DFT results

densified a-SiO2, reaction Si-O + NH3 → Si-NH2 + H-O of one molecule with one Si-O bond, in the activated complex for reaction at Si in 4-fold O coordination, cleaving a typical 1.62 Å bond to O that links 2 Si at an angle of 125° by r2SCAN+rVV10 (remark: the glass is a bond-switching model; a higher saddle may lie on the way) => magnitude of the imaginary frequency with all other glass atoms fixed 769 1/cm, d(Si–O) between the attacked and leaving atoms 2.45 Å, Si···N separation of the attacked centre and the guest molecule's N 1.79 Å, distance d(N–H) between the molecule's N and the H being transferred 1.26 Å, O(leaving)–H(transferred) distance 1.22 Å